Computed values

compound, symmetry, theory, result
SrCaAu3Ag, C2, r2SCAN, D_calc 9.454 g/cc; average distance from each atom to its closest neighbor 2.887 angstrom; unit-cell parameter a 9.535 angstrom; cell parameter along the b axis 7.515 angstrom; c-axis length 9.300 angstrom; lattice angle β of the conventional cell 119.4 °
Sr2Pd3Au3Ga2, C2/m, r2SCAN, D_calc 9.854 g/cc; average distance from each atom to its closest neighbor 2.643 angstrom; unit-cell parameter a 8.616 angstrom; cell parameter along the b axis 8.434 angstrom; c-axis length 5.681 angstrom; lattice angle β of the conventional cell 90.32 °
WSe3O12, R-3, r2SCAN, D_calc 6.256 g/cc; average distance from each atom to its closest neighbor 1.804 angstrom; unit-cell parameter a 4.753 angstrom; c-axis length 24.94 angstrom; mean W–neighbor distance (6 nearest neighbors) 1.902 angstrom; mean Se–neighbor distance (6 nearest neighbors) 1.807 angstrom
W8Cr, I4/mmm, r2SCAN, D_calc 18.16 g/cc; average distance from each atom to its closest neighbor 2.696 angstrom; unit-cell parameter a 9.409 angstrom; c-axis length 3.145 angstrom; mean W–neighbor distance (8 nearest neighbors) 2.723 angstrom
BaCaAg2SeTeF2, Imm2, HSE06, D_calc 5.993 g/cc; average distance from each atom to its closest neighbor 2.619 angstrom; unit-cell parameter a 6.055 angstrom; cell parameter along the b axis 6.139 angstrom; c-axis length 19.01 angstrom; mean Ba–neighbor distance (4 nearest neighbors) 2.712 angstrom
CaMgAg2Au3, C2, r2SCAN, D_calc 10.59 g/cc; average distance from each atom to its closest neighbor 2.807 angstrom; unit-cell parameter a 5.391 angstrom; cell parameter along the b axis 10.08 angstrom; c-axis length 5.632 angstrom; lattice angle β of the conventional cell 116.8 °
Li3Lu3Se5S, Cm, HSE06, D_calc 6.187 g/cc; average distance from each atom to its closest neighbor 2.744 angstrom; unit-cell parameter a 6.858 angstrom; cell parameter along the b axis 11.88 angstrom; c-axis length 6.805 angstrom; lattice angle β of the conventional cell 109.6 °
Cs2U2HfTiTe10, P2/m, PBEsol, D_calc 7.184 g/cc; average distance from each atom to its closest neighbor 3.027 angstrom; unit-cell parameter a 6.124 angstrom; cell parameter along the b axis 8.318 angstrom; c-axis length 10.18 angstrom; lattice angle β of the conventional cell 90.05 °
NiPd2Cd4, I4/mmm, r2SCAN, D_calc 10.05 g/cc; average distance from each atom to its closest neighbor 2.763 angstrom; unit-cell parameter a 3.070 angstrom; c-axis length 25.29 angstrom; mean Pd–neighbor distance (12 nearest neighbors) 2.901 angstrom; mean Ni–neighbor distance (12 nearest neighbors) 2.819 angstrom
NaLi3PtO4, Cm, r2SCAN, D_calc 4.936 g/cc; average distance from each atom to its closest neighbor 1.959 angstrom; unit-cell parameter a 10.06 angstrom; cell parameter along the b axis 3.765 angstrom; c-axis length 6.970 angstrom; lattice angle β of the conventional cell 129.5 °
SrCaWO5, P1, r2SCAN, D_calc 5.013 g/cc; average distance from each atom to its closest neighbor 1.986 angstrom; unit-cell parameter a 4.411 angstrom; cell parameter along the b axis 5.747 angstrom; c-axis length 6.145 angstrom; mean Ca–neighbor distance (5 nearest neighbors) 2.359 angstrom
NbPtS4, P2/m, rVV10, D_calc 5.662 g/cc; average distance from each atom to its closest neighbor 2.464 angstrom; mean Pt–neighbor distance (6 nearest neighbors) 2.461 angstrom; mean Nb–neighbor distance (6 nearest neighbors) 2.505 angstrom
Co3NiMn4, Im-3m, r2SCAN, D_calc 8.052 g/cc; average distance from each atom to its closest neighbor 2.480 angstrom; unit-cell parameter a 5.726 angstrom; mean Ni–neighbor distance (8 nearest neighbors) 2.480 angstrom; mean Co–neighbor distance (8 nearest neighbors) 2.480 angstrom
Hf4N5, I4/m, r2SCAN, D_calc 11.62 g/cc; average distance from each atom to its closest neighbor 2.164 angstrom; unit-cell parameter a 7.133 angstrom; c-axis length 4.401 angstrom; mean N–neighbor distance (4 nearest neighbors) 2.193 angstrom
Ba5Ta3NbO15, P3m1, r2SCAN, D_calc 7.500 g/cc; average distance from each atom to its closest neighbor 2.096 angstrom; unit-cell parameter a 5.808 angstrom; c-axis length 11.84 angstrom; mean Ta–neighbor distance (3 nearest neighbors) 1.918 angstrom; mean Nb–neighbor distance (3 nearest neighbors) 1.842 angstrom
YLuInSc3Pd6, Imm2, r2SCAN, D_calc 8.525 g/cc; average distance from each atom to its closest neighbor 2.851 angstrom; unit-cell parameter a 4.716 angstrom; cell parameter along the b axis 6.731 angstrom; c-axis length 14.14 angstrom; mean Lu–neighbor distance (8 nearest neighbors) 2.869 angstrom